At the r2SCAN ΔSCF level, a Ga atom (neighbours O at 1.83, 1.85 and 1.87 Å; H at 1.61 Å; nearest metal Zn at 2.87 Å; 1.61 Å from the defect) at an O vacancy holding two H (charge 0; as two H on metals; the missing O was bonded to 2 Ga and 1 Zn; nearest metals Zn at 1.9 Å, Ga at 1.9 Å, Ga at 2.1 Å, Ga at 3.0 Å and Ga at 3.1 Å) in amorphous In-Ga-Zn oxide (In:Ga:Zn = 1:1:4) (remark: not checked against measurements; a learned potential made the glass; includes a lasting rearrangement of the glass) shows a Ga 2p core-level binding energy shift relative to the Ga average in the defect-free film of 0.10 eV.
At the r2SCAN+rVV10 level, wurtzite AlN doped with 4.17% Dy on the cation sites (fully relaxed, single Al46Dy2N48 SQS, single domain) (remark: not checked against measurements) shows a piezoelectric stress coefficient e33 of 1.56 C/m², a piezoelectric stress coefficient e31 of -0.61 C/m², a piezoelectric stress coefficient e15 of -0.34 C/m² and a clamped-film piezoelectric coefficient e31,f of -1.10 C/m².
At the transition-state theory on ωB97M-V//r2SCAN+rVV10 level, MoO2Cl2 adsorbed on a full inhibitor layer of acetic acid (bound by AcOH + OH* → C2H3O2* + H2O; 3.4 per nm²) on amorphous WO3 with an OH density of 4.1 nm⁻², as a model of native W oxide (1.46 nm² surface unit cell, gas-phase pressure of 10 Pa) (remark: not checked against measurements; one patch of a glass that a learned potential made; with estimated vibrations) shows a log10(equilibrium coverage) of the molecularly adsorbed species at 400 °C, as a fraction of sites and with reactions neglected of -7.3.
According to HSE06 ΔSCF on r2SCAN geometries, the O atom (of those within 4 Å) whose 1s level changes most at interstitial H (charge -1) in amorphous In-Zn-O with In:Zn = 1:5 (remark: not checked against measurements; a learned potential made the glass; most sites probably have a lower form) has a 1σ of the O 1s CLS (N = 8 sites) of 0.33 eV.
According to r²SCAN, a Zn atom (with a share of the trapped electrons; neighbours O at 1.93, 2.03 and 2.08 Å; nearest metal In at 2.59 Å; 4.19 Å from the defect) at interstitial H (charge -1; as a hydroxyl; nearest metals In at 2.6 Å, Zn at 2.6 Å, In at 2.7 Å, Zn at 2.7 Å and In at 2.8 Å) in amorphous mixed oxide of indium, gallium and zinc in the atomic proportions 5:1:6 (remark: a learned potential made the glass; the structure isn't a minimum in HSE06; it may ionize in a larger cell; metals trap two of the electrons, and in HSE06 such forms are almost never as stable as charge +1) has a s-electron gain inside the atomic sphere vs. the same atom with no defect of 0.07.
According to r2SCAN on r2SCAN+rVV10 geometries, a C atom (bonded to 3 H and O) of intact adsorbed SiMe3(OMe) on W(110) (clean surface) (surface concentration Γ = 0.88 nm⁻²) has an initial-state Bader charge of C (no core hole) of 0.42 e, a q_Bader(C) with the core hole (hole charge included) of -0.64 e and a number of electrons gained by the adsorbate on core-hole formation from Bader analysis, which overestimates the charge transfer of 0.47.
At the r2SCAN+rVV10 level, a C atom (bonded to O and 2 C; one of 2 alike) of intact adsorbed acetylacetone (enol) on SiO2 (amorphous, dried, strained and exposed Si, free OH: 1.4/nm²) (surface concentration Γ = 0.69 nm⁻²) (remark: one small patch, and a learned potential made the glass; the surface is metastable, as it has a lower form; at best metastable, as a reacted form is lower) shows an interatomic distance between bonded C and O atoms of 1.30 Å, a shortest C–C bond length of 1.39 Å, a longest C–C bond length of 1.48 Å and a height along the surface normal, measured from the adsorbate-free slab's topmost heavy atom of 0.4 Å.
At the PBE0-D3(BJ)//ωB97X-D3(BJ) level, the gas-phase dissociative electron attachment e⁻ + W(OMe)3 → W(OMe)2⁻ + OCH3 (remark: not checked against measurements) shows a 0 K thermochemical limit for the reaction of 3.49 eV.
According to transition-state theory with Eckart tunneling on PW6B95-D3(BJ)//ωB97X-D3(BJ), the gas-phase reaction CoCp(CO) + Si(OH)2(OSiH3)2 → CoH(OSi(OH)(OSiH3)2)Cp(CO) (second reactant: a molecular model of a geminal silanol; surface modeled: silica) (remark: not checked against measurements; needs a change of spin, so may be far slower) has a log10(k∞/cm³ molecule⁻¹ s⁻¹) at 100 °C on the singlet surface of -29.5, a log10(k∞/cm³ molecule⁻¹ s⁻¹) at 200 °C on the singlet surface of -27.0, a log10(k∞/cm³ molecule⁻¹ s⁻¹) at 300 °C on the singlet surface of -25.4 and a log10(k∞/cm³ molecule⁻¹ s⁻¹) at 400 °C on the singlet surface of -24.2.
At the r2SCAN+rVV10 level, the etch step (*Si)3Si• + CH3F(g) → (*Si)3SiF + CH3(g) (the dangling bond taking F from CH3F) on (111)-oriented silicon in which every top surface atom carries one H atom (1.15 nm² slab model) shows a zero-point energy term ΔZPE in the reaction barrier from the adsorbed state of -0.09 eV, a zero-point vibrational energy (ZPVE) contribution to the transition state energy relative to isolated reactants of -0.07 eV, a zero-point energy term in the adsorption energy of the pre-reaction complex of 0.02 eV and a vibrational zero-point energy of the separated products relative to that of the separated reactants of -0.18 eV.
At the DD-PBE0 on HSE06 geometries level, interstitial N in beta-Ga2O3 (C2/m) (charge +1, spin 1, about Cs symmetry, nucleus: Ga with 4 O at 1.83 to 1.86 Å, 3.08 Å from the atom with the most spin) (remark: the isotropic part lacks core polarization) shows an isotropic hf interaction constant a of ⁶⁹Ga of -4.49 MHz and a dipolar hyperfine coupling T(⁶⁹Ga) (A∥ = A_iso + 2T) of 0.35 MHz.
At the r2SCAN+rVV10 with PBEsol's Born charges and ε∞ level, NaCl-type MgO (film with -1% biaxial strain in the (111) plane, R-3m symmetry, pseudocubic frame with a ≤ b ≤ c, single-domain state at constant strain and 0 K) (remark: not checked against measurements; r2SCAN+rVV10 misses the rise in permittivity seen in real (Be,Mg)O films) shows a ΔD/(ε0 ΔE) normal to the film between E = ±1 MV/cm of 9.06, an out-of-plane polarization change ΔP⊥ under an applied field of 1 MV/cm of 0.71 μC/cm² and a volumetric energy storage density (ESD) at 1 MV/cm applied across the film thickness of 0.36 J/cm³.
According to ωB97M-V//PBE0-D3(BJ), the gas-phase reaction [GaBr]2 → 2 GaBr has a 298 K dissociation enthalpy of 60.1 kJ/mol, a ΔGr at 298 K and 1 bar of 22 kJ/mol, a ΔGr at 500 K and 1 bar of -6 kJ/mol and a ΔGr at 700 K and 1 bar of -34 kJ/mol.
At the rev-vdW-DF2 level, the reaction CH* → C* + H* on Ni-terminated δ-Ni2Si(100) (axes b < a < c) (remark: not checked against measurements) shows an energy of reaction with all species adsorbed separately of 0.66 eV.
At the HSE06-D3(BJ)//r2SCAN+rVV10 level, the reaction O-H* + HfCp2Me2 → O-Hf(C5H5)2Me* + CH4 (HfCp2Me2 = bis(cyclopentadienyl)dimethylhafnium) at a full inhibitor layer of acetylacetone (enol) (bound by Hacac + OH* → C5H7O2* + H2O; 3.3 per nm²), less one molecule per cell, on a-HfO2 slab with 6.7 surface OH per nm² (slab cell with a surface area of 1.19 nm²) (remark: not checked against measurements; a higher saddle may lie on the way; a spectator ligand has slipped on or left its metal; an unconfirmed saddle; one patch of a glass that a learned potential made) shows a transition-state level, with the zero of energy at the separated reactants of 1.73 eV, a reaction barrier from the adsorbed state of 2.42 eV and a ΔETS, inhibited minus uninhibited surface, each at its best site of 2.21 eV.
According to r²SCAN, the polar Pca2₁ phase of ZrO2 with 6.25 cat.% Ba and compensating vacancies on 3.12% of O sites ((111) film, εxx = εyy = -2%, single SQS cell (Zr30Ba2O62)) (remark: not checked against measurements) has an orientationally averaged static dielectric constant, clamped cell of 26.7, an out-of-plane static relative permittivity of the film, strain-clamped of 29.9, an average ion-clamped dielectric constant ε∞ of 4.96, a long-axis (a) static dielectric constant, strain-clamped of 22.2, a κ along b (static, fixed strain) of 25.1 and a κ along the polar axis c (static, fixed strain) of 32.9.
According to HSE06 ΔSCF, an O atom (bonded to 2 Si at 1.62 to 1.63 Å with an angle of 154°; 0.8 Å into the Si from the interface) in a stack of SiO2 on (110) silicon (model 2) (remark: atoms' shifts narrowly missed their lab check; one small model of the interface; includes this model's interface dipole) has an O 1s CLS vs. mean BE inside a-SiO2 of -1.13 eV.
At the HSE level, a Mg–H defect pair (Mg_Si–H_i) in 4H-carborundum (P63mc, no. 186) (4H polytype, charge +1, spin 1, on the quasi-cubic site of Si, about Cs symmetry, nucleus: Si with 4 C at 1.85 to 1.88 Å, 1.85 Å from the atom with the most spin, mean of 2 alike) shows a net unpaired spin inside the atomic Voronoi polyhedron of -0.002 electrons, a s-orbital spin population in the atom's PAW sphere of -0.003 electrons, a p-projected spin magnetization within the atom's PAW sphere of -0.006 electrons and a d contribution to the site's PAW-sphere spin magnetisation of 0.007 electrons.
According to PBE0-D3(BJ)/SMD//B3LYP-D4, the aqueous cleavage of the Sn-O bond of Sn(OH)3-OSn(OH)3 (a cluster model of SnO2) by F⁻ (4 further explicit waters, etchant at 1 mol/L, an alternative to the lowest path found, a path on which the metal first binds the new group) (remark: this method missed its lab check; the metal has fewer neighbors than in many solids, so may react far more easily than its film; the metal may hold too few waters; ωB97M-V's barriers on metals are below measured ones; forms with a further bridge, which can be much lower, were left out) has an activation free energy at 25 °C (largest rise from the reactants or any earlier minimum) of 48.2 kJ/mol.
According to ωB97M-V//ωB97X-D3(BJ), OH⁻ formation from Hf(OH)3 by gas-phase DEA with loss of neutral Hf(OH)2 (remark: not checked against measurements) has a 0 K thermochemical limit for the reaction of 3.63 eV.
According to rev-vdW-DF2, the bond scission of adsorbed RhH(CO) that gives Rh(CO)* and H* on rhodium (111) (remark: this method puts whole depositions too far uphill) has an energy of reaction with all species adsorbed separately of 0.02 eV.
According to r2SCAN+rVV10, one Xe atom in hydrogenated amorphous silicon carbide (SiC:H) with 42% H (modelled as Si40C44H60) (at one cell's bottleneck, in a ring of 10 Si and 10 C atoms, centred 1.31 Å from the nearest atom of the undisturbed glass, closest contact Xe to H 2.27 Å) (remark: not checked against measurements; the glass is a bond-switching model) has a gas permeation barrier, taken as the maximum insertion energy along the easiest path through the glass with respect to the free gas of 3.67 eV, a diffusion activation energy ED (maximum along the most favourable pathway through the glass, measured from the most stable site) of 4.07 eV and a ZPE correction to the permeation barrier of 0.02 eV.
According to HSE, a vacancy–H defect pair (V_O–H_i) in zircon-type ZrSiO4 (lowest formation energy configuration for each q) (remark: not checked against measurements) has a charge-state -1 relaxation volume, Fermi level pinned to the valence band edge of -1.0 Å³, a V_rel (q = -1, EF = CBM) of -5.4 Å³, a strain derivative of the defect formation energy, dE_f/dε, for biaxial tension in the (001) plane, q = -1, EF at the VBM of 66 meV/%, a strain sensitivity of the defect formation energy under [100] uniaxial tensile stress, signed minimum over orientations (q = -1, Fermi level at VBM) of -22 meV/% and a max. dE_f/dε over orientations (uniaxial stress ∥ [100], tensile ε > 0, q = -1, EF = E_VBM) of 84 meV/%.
According to HSE, a Ge vacancy near the interface of pseudomorphic Si0.75Ge0.25 on Si(001) (in the Si0.75Ge0.25, 7.6 Å away from interface 1, site bonded to 2 germanium and 2 silicon atoms) (remark: one site in one model; this method missed its lab check) has an isotropic hyperfine coupling constant A_iso of the 29Si nucleus with the most spin density, charge state -1 of -412.6 MHz.
According to r2SCAN+rVV10, the etch step (*N)2(*NH)Si(OH) + HCl(g) → (*N)2(*NH)SiCl + H2O(g) (HCl replacing OH) on β-Si3N4(0001) (OH: 6.0 nm⁻², NH: 6.0 nm⁻²) (1.50 nm² slab model) (remark: the surface is metastable, as it has a lower form) has a d(Si–Cl) of the new bond in the product of 2.07 Å.
According to LAK on r2SCAN geometries, a Zn atom (bonded to 4 O at 1.91 to 2.12 Å) in reduced-density amorphous InGaZnO4 (ρ = 4.75 g cm⁻³) (defect-free, melt-quenched sample 6) (remark: such values missed their lab check; a learned potential made the glass; the sign means little, as η is near 1) has a ⁶⁷Zn quadrupolar coupling constant C_Q of -25.7 MHz.
At the harmonic transition-state theory on RPBE//rev-vdW-DF2 level, the dissociation step CH3OH(a) → CH3(a) + OH(a) on the Si-terminated (10-11) slab of hexagonal MoSi2 (remark: a structure isn't fully relaxed) shows a base-10 logarithm of the forward reaction rate constant in s⁻¹ at 200 °C of 4.9, a base-10 logarithm of the forward reaction rate constant in s⁻¹ at 300 °C of 6.6, a base-10 logarithm of the forward reaction rate constant in s⁻¹ at 400 °C of 7.7, a log10 of the reverse rate constant in s⁻¹ at 300 °C, per site at unit coverages of -8.0 and a log10 of the probability of reaction per surface impingement from the gas at 300 °C of -10.0.
At the r2SCAN+rVV10//rev-vdW-DF2 level, the reaction Ru(dmbd)* → Ru(CH3C(CH)C(CH2)CH3)* + H* on Ru(10-15) (dmbd: 2,3-dimethylbutadiene) (remark: the same calculation in rev-vdW-DF2 missed its lab check) shows an activation energy from the adsorbed reactant of 0.70 eV.
According to optB88-vdW on rev-vdW-DF2 geometries, an ordered monolayer of the sulfonic acid C12H26O3S (R-SO3H → RSO3* + ½ H2, R = dodecyl) on bare Cu(100) (3.94 molecules per nm², 1 per cell) (remark: not checked against measurements; noisy by about 0.05 eV) has a work function Φ of the uncoated substrate of 4.84 eV.
At the ωB97X-D3(BJ) level, gaseous [(AlH3)2]⁺ (doublet, cation of: aluminium trihydride dimer) shows a per-atom Al Hirshfeld charge of 0.62 e, a lowest net atomic charge on H from Hirshfeld population analysis of -0.08 e, a Hirshfeld charge of the most positive hydrogen atom of 0.02 e, a Hirshfeld spin population per Al atom of 0.24, a minimum Hirshfeld spin population on any H atom of 0.01 and a maximum Hirshfeld spin population on a single H atom of 0.19.
According to PBE0-D3(BJ)//ωB97X-D3(BJ), the gas-phase dissociative ionization e⁻ + SiCpMe2 → SiCpMe + CH3⁺ + 2 e⁻ (remark: not checked against measurements) has a 0 K thermochemical limit for the reaction of 12.18 eV.
According to LDA, wurtzite GaN with Sc on 33.3% of the cation sites, with the dopants confined to every second basal plane (stress-free, Ga32Sc16N48 cell, single domain) (remark: the same calculation in r2SCAN+rVV10 missed its lab check) has a d33 of 8.6 pm/V, a d31 of -3.6 pm/V, a d15 of -5.0 pm/V and a d33,f (clamped film, along c) of 5.16 pm/V.